According to LAK on r2SCAN geometries, heavily zinc-doped BAs (F-43m, 1.1×10²¹ dopant atoms/cm³ on 3.12% of the boron sites) (periodic array of neutral dopants, at the undoped r2SCAN lattice, no spin-orbit coupling) (remark: not checked against measurements) has a hole Fermi energy (E_v − E_F) with the acceptors replaced by host atoms and their holes compensated by jellium of 0.385 eV.
According to LAK on r2SCAN geometries, crystalline InAlP2 (P-4m2) with 3.4×10²⁰ cm⁻³ of Be impurities at 3.12% Al-site occupancy (ordered alloy, periodically repeated neutral dopants, lattice constants fixed at the undoped r2SCAN values, no SOC) (remark: not checked against measurements) has a hole Fermi energy measured down from the top of the valence band of 0.139 eV and an E_C − E_F of 2.443 eV.
At the LAK on r2SCAN geometries level, F-43m ZnTe with [Na_Zn] = 1.1×10²¹ cm⁻³ (6.25% of Zn sites) (neutral dopant repeated periodically, cell clamped at the dopant-free r2SCAN+rVV10 lattice, SO coupling ignored) (remark: not checked against measurements) shows a Fermi level position below the VBM in a rigid-band model of the undoped host with the same number of holes of 0.252 eV and a rigid-band density of states at the Fermi level of the undoped host at the same hole concentration of 7e+21 per eV per cm³.
According to DFT (r2SCAN), crystalline GaAlAs2 (P-4m2) with 6.8×10²⁰ cm⁻³ of Si impurities at 3.12% As-site occupancy (ordered alloy, periodically repeated neutral dopants, lattice constants fixed at the undoped r2SCAN values, no SOC) (remark: not checked against measurements) has a hole Fermi energy (E_v − E_F) with the acceptors replaced by host atoms and their holes compensated by jellium of 0.185 eV.
At the HSE06 on r2SCAN geometries level, Si3Ge (P-4m2) with Tl on 3.12% of the Ge sites (3.8×10²⁰ cm⁻³) (ordered alloy, periodic array of neutral dopants, at the undoped r2SCAN lattice, no spin-orbit coupling) (remark: not checked against measurements) shows a hole Fermi energy (E_v − E_F) with the acceptors replaced by host atoms and their holes compensated by jellium of 0.186 eV.
At the LAK on r2SCAN geometries level, F-43m AlAs with [C_As] = 1.4×10²¹ cm⁻³ (6.25% of As sites) (periodically doped with neutral impurities, r2SCAN cell parameters from before doping, excluding SOC) (remark: not checked against measurements) shows a Fermi level position below the VBM in a rigid-band model of the undoped host with the same number of holes of 0.231 eV and a rigid-band density of states at the Fermi level of the undoped host at the same hole concentration of 8.9e+21 per eV per cm³.
According to LAK on r2SCAN geometries, crystalline InAlP2 (P-4m2) with 6.8×10²⁰ cm⁻³ of Cd impurities at 6.25% In-site occupancy (ordered alloy, periodically repeated neutral dopants, lattice constants fixed at the undoped r2SCAN values, no SOC) (remark: not checked against measurements) has a Fermi level position below the VBM in a rigid-band model of the undoped host with the same number of holes of 0.201 eV and a rigid-band density of states at the Fermi level of the undoped host at the same hole concentration of 7e+21 per eV per cm³.
At the LAK on r2SCAN geometries level, AlAs (F-43m) with Zn on 1.56% of the Al sites (3.4×10²⁰ cm⁻³) (periodic array of neutral dopants, at the undoped r2SCAN lattice, no spin-orbit coupling) (remark: not checked against measurements) shows a Fermi level position below the VBM in a rigid-band model of the undoped host with the same number of holes of 0.092 eV and a rigid-band density of states at the Fermi level of the undoped host at the same hole concentration of 5.5e+21 per eV per cm³.
At the DFT (r2SCAN) level, F-43m AlSb with [C_Sb] = 1.1×10²¹ cm⁻³ (6.25% of Sb sites) (neutral dopant repeated periodically, cell clamped at the dopant-free r2SCAN+rVV10 lattice, SO coupling ignored) (remark: not checked against measurements) shows a hole Fermi energy (E_v − E_F) with the acceptors replaced by host atoms and their holes compensated by jellium of 0.271 eV.
According to TASK on r2SCAN geometries, F-43m ZnSe with [Li_Zn] = 1.4×10²¹ cm⁻³ (6.25% of Zn sites) (periodically doped with neutral impurities, r2SCAN cell parameters from before doping, excluding SOC) (remark: not checked against measurements) has a hole Fermi energy measured down from the top of the valence band of 0.208 eV and an E_C − E_F of 3.167 eV.
According to TASK on r2SCAN geometries, crystalline Si3Ge (P-4m2) with 2.5×10²⁰ cm⁻³ of Ga impurities at 0.694% Si-site occupancy (ordered alloy, neutral dopants (periodic supercell), site neighbored by 2 Si and 2 Ge, pristine r2SCAN lattice, site symmetry mm2, spin-orbit coupling excluded) (remark: not checked against measurements; another form is close in energy, and other methods may prefer it) has a hole Fermi energy measured down from the top of the valence band of 0.171 eV and an E_C − E_F of 0.884 eV.
According to DFT (r2SCAN), F-43m AlSb with [Si_Sb] = 1.1×10²¹ cm⁻³ (6.25% of Sb sites) (neutral dopant repeated periodically, cell clamped at the dopant-free r2SCAN+rVV10 lattice, SO coupling ignored) (remark: not checked against measurements) has a Fermi level position below the VBM in a rigid-band model of the undoped host with the same number of holes of 0.272 eV and a rigid-band density of states at the Fermi level of the undoped host at the same hole concentration of 6.2e+21 per eV per cm³.
According to DFT (r2SCAN), Si (Fd-3m) with Be on 3.12% of the Si sites (1.5×10²¹ cm⁻³) (periodic array of neutral dopants, at the undoped r2SCAN lattice, no spin-orbit coupling) (remark: not checked against measurements) has a hole Fermi energy (E_v − E_F) with the acceptors replaced by host atoms and their holes compensated by jellium of 0.597 eV.
At the DFT (r2SCAN) level, heavily doped CdTe (F-43m) with 3.12% substitution of Cd by Na ([Na] = 4.5×10²⁰ cm⁻³) (neutral dopant repeated periodically, cell clamped at the dopant-free r2SCAN+rVV10 lattice, SO coupling ignored) (remark: not checked against measurements) shows a Fermi level position below the VBM in a rigid-band model of the undoped host with the same number of holes of 0.126 eV and a rigid-band density of states at the Fermi level of the undoped host at the same hole concentration of 5.4e+21 per eV per cm³.
At the DFT (r2SCAN) level, GaAs (F-43m) with Hg on 1.56% of the Ga sites (3.4×10²⁰ cm⁻³) (periodic array of neutral dopants, at the undoped r2SCAN lattice, no spin-orbit coupling) (remark: not checked against measurements) shows a hole Fermi energy (E_v − E_F) with the acceptors replaced by host atoms and their holes compensated by jellium of 0.143 eV.
According to TASK on r2SCAN geometries, heavily doped AlP (F-43m) with 1.56% substitution of P by C ([C] = 3.8×10²⁰ cm⁻³) (periodically doped with neutral impurities, r2SCAN cell parameters from before doping, excluding SOC) (remark: not checked against measurements) has a Fermi level position below the VBM in a rigid-band model of the undoped host with the same number of holes of 0.082 eV and a rigid-band density of states at the Fermi level of the undoped host at the same hole concentration of 6.8e+21 per eV per cm³.
At the r2SCAN on r2SCAN+rVV10 geometries level, 2H-WS2 (space group P63/mmc) with Sb replacing 1% of the S atoms (3.7×10²⁰ cm⁻³) (layered crystal in bulk form, neutral dopant superlattice, r2SCAN+rVV10 cell parameters of the undoped host, SOC excluded) (remark: not checked against measurements) shows a hole Fermi energy (E_v − E_F) with the acceptors replaced by host atoms and their holes compensated by jellium of 0.268 eV.
According to TASK on r2SCAN+rVV10 geometries, HfS2:N (space group P-3m1) with N substituting 1.04% of S, [N_S] = 3.1×10²⁰ cm⁻³ (layered crystal in bulk form, neutral dopant superlattice, r2SCAN+rVV10 cell parameters of the undoped host, SOC excluded) (remark: not checked against measurements) has a hole Fermi energy (E_v − E_F) with the acceptors replaced by host atoms and their holes compensated by jellium of 0.055 eV.
At the TASK on r2SCAN geometries level, crystalline InAlP2 (P-4m2) with 3.4×10²⁰ cm⁻³ of Cd impurities at 3.12% Al-site occupancy (ordered alloy, periodically repeated neutral dopants, lattice constants fixed at the undoped r2SCAN values, no SOC) (remark: not checked against measurements) shows a hole Fermi energy measured down from the top of the valence band of 0.131 eV and an E_C − E_F of 2.667 eV.
According to LAK on r2SCAN+rVV10 geometries, 2H-MoTe2 (P63/mmc) with As on 1.56% of the Te sites (4.1×10²⁰ cm⁻³) (bulk layered crystal, periodic array of neutral dopants, at the undoped r2SCAN+rVV10 lattice, no spin-orbit coupling) (remark: not checked against measurements; the sampled k-points may miss some valleys) has a hole Fermi energy (E_v − E_F) with the acceptors replaced by host atoms and their holes compensated by jellium of 0.106 eV.
At the LAK on r2SCAN geometries level, cubic BN (F-43m) with a 3.12% C fraction on the N sublattice (2.7×10²¹ cm⁻³) (ordered doping, neutral -43m-symmetry centers, lattice parameters constrained to undoped r2SCAN values, excluding spin-orbit coupling) (remark: not checked against measurements; another form is close in energy, and other methods may prefer it) shows a hole Fermi energy (E_v − E_F) with the acceptors replaced by host atoms and their holes compensated by jellium of 0.326 eV.
At the HSE06 on r2SCAN geometries level, F-43m ZnSe with [As_Se] = 1.4×10²¹ cm⁻³ (6.25% of Se sites) (periodically doped with neutral impurities, r2SCAN cell parameters from before doping, excluding SOC) (remark: not checked against measurements) shows a hole Fermi energy (E_v − E_F) with the acceptors replaced by host atoms and their holes compensated by jellium of 0.238 eV.
At the TASK on r2SCAN+rVV10 geometries level, 2H-MoS2 (space group P63/mmc) with Sb replacing 2.08% of the S atoms (7.7×10²⁰ cm⁻³) (layered crystal in bulk form, neutral dopant superlattice, r2SCAN+rVV10 cell parameters of the undoped host, SOC excluded) (remark: not checked against measurements) shows a hole Fermi energy measured down from the top of the valence band of 0.358 eV and an E_C − E_F of 1.491 eV.
According to LAK on r2SCAN geometries, heavily cadmium-doped InAlP2 (P-4m2) with 12.5% aluminum-site substitution (1.4×10²¹ cm⁻³) (ordered alloy, periodically repeated neutral dopants, lattice constants fixed at the undoped r2SCAN values, no SOC) (remark: not checked against measurements; the band is ill-defined at some k-points) has a hole Fermi energy measured down from the top of the valence band of 0.199 eV and an E_C − E_F of 2.500 eV.
At the TASK on r2SCAN geometries level, 3C-SiC (F-43m) containing 3.0×10²¹ cm⁻³ of substitutional Be_Si (6.25% of the Si sublattice) (ordered doping, neutral -43m-symmetry centers, lattice parameters constrained to undoped r2SCAN values, excluding spin-orbit coupling) (remark: not checked against measurements; another form is close in energy, and other methods may prefer it) shows a Fermi level position below the VBM in a rigid-band model of the undoped host with the same number of holes of 0.454 eV and a rigid-band density of states at the Fermi level of the undoped host at the same hole concentration of 1.9e+22 per eV per cm³.
According to HSE06 on r2SCAN+rVV10 geometries, 2H-MoS2 (P63/mmc) with V on 3.12% of the Mo sites (5.8×10²⁰ cm⁻³) (bulk layered crystal, periodic array of neutral dopants, at the undoped r2SCAN+rVV10 lattice, no spin-orbit coupling) (remark: not checked against measurements) has a Fermi level position below the VBM in a rigid-band model of the undoped host with the same number of holes of 0.343 eV and a rigid-band density of states at the Fermi level of the undoped host at the same hole concentration of 2.7e+21 per eV per cm³.
According to HSE06 on r2SCAN+rVV10 geometries, 2H-WS2 (space group P63/mmc) with V replacing 3.12% of the W atoms (5.7×10²⁰ cm⁻³) (layered crystal in bulk form, neutral dopant superlattice, r2SCAN+rVV10 cell parameters of the undoped host, SOC excluded) (remark: not checked against measurements) has a Fermi level position below the VBM in a rigid-band model of the undoped host with the same number of holes of 0.382 eV and a rigid-band density of states at the Fermi level of the undoped host at the same hole concentration of 2.5e+21 per eV per cm³.
According to HSE06 on r2SCAN+rVV10 geometries, 2H-MoS2 (space group P63/mmc) with P replacing 1.56% of the S atoms (5.8×10²⁰ cm⁻³) (layered crystal in bulk form, neutral dopant superlattice, r2SCAN+rVV10 cell parameters of the undoped host, SOC excluded) (remark: not checked against measurements) has a hole Fermi energy measured down from the top of the valence band of 0.313 eV and an E_C − E_F of 1.693 eV.
According to TASK on r2SCAN geometries, cubic BN (F-43m) with a 3.12% Be fraction on the B sublattice (2.7×10²¹ cm⁻³) (periodically doped with neutral impurities, r2SCAN cell parameters from before doping, excluding SOC) (remark: not checked against measurements) has a Fermi level position below the VBM in a rigid-band model of the undoped host with the same number of holes of 0.329 eV and a rigid-band density of states at the Fermi level of the undoped host at the same hole concentration of 1.2e+22 per eV per cm³.
At the HSE06 on r2SCAN geometries level, InSb (F-43m) with Cd on 3.12% of the In sites (4.5×10²⁰ cm⁻³) (periodic array of neutral dopants, at the undoped r2SCAN+rVV10 lattice, no spin-orbit coupling) (remark: not checked against measurements) shows a hole Fermi energy (E_v − E_F) with the acceptors replaced by host atoms and their holes compensated by jellium of 0.205 eV.
According to HSE06 on r2SCAN geometries, F-43m GaSb with [Zn_Ga] = 1.1×10²¹ cm⁻³ (6.25% of Ga sites) (neutral dopant repeated periodically, cell clamped at the dopant-free r2SCAN+rVV10 lattice, SO coupling ignored) (remark: not checked against measurements) has a hole Fermi energy (E_v − E_F) with the acceptors replaced by host atoms and their holes compensated by jellium of 0.388 eV.
According to TASK on r2SCAN+rVV10 geometries, cadmium-doped γ-InSe, R3m, with Cd substituting for 3.12% of the In atoms (5.3×10²⁰ /cm³) (bulk layered crystal, periodic neutral dopants, site beside 3 Se and 1 In (lower half of its layer, along z), undoped r2SCAN+rVV10 lattice, site symmetry 3m, no SOC) (remark: not checked against measurements; another form is close in energy, and other methods may prefer it) has a hole Fermi energy (E_v − E_F) with the acceptors replaced by host atoms and their holes compensated by jellium of 0.324 eV.